First-principles data

According to DFT-r2SCAN, an O atom (bonded to 2 In and 2 Zn; 3.89 Å from the defect) at interstitial H (charge +1; as a hydroxyl; nearest metals Ga at 2.3 Å, In at 2.5 Å, In at 2.8 Å, In at 3.1 Å and Zn at 3.2 Å) in amorphous InGaZnO4 (cooled at 3 K/ps) (remark: not checked against measurements; a learned potential made the glass; without the cell's charged background, about 0.2 eV higher per unit of positive charge; with the core hole its sign may differ) has an initial-state O 1s core-level binding energy shift relative to the O average in the defect-free film of -0.03 eV and an O 1s binding energy shift in the initial-state approximation, relative to the same atom without the defect of 0.17 eV.